DFT results

* As1 Rh4 Zn3 (I4/mmm, tetragonal): PET-MAD-S 1.6 (machine-learned potential) single-crystal elastic constant C44 81.12 GPa, Voigt-Reuss-Hill Poisson ratio ν_VRH 0.302, longitudinal sound speed in the polycrystalline material 5.125 km s⁻¹, vt (polycrystal) 2.727 km s⁻¹, Debye temperature ΘD from the average sound velocity 381.3 K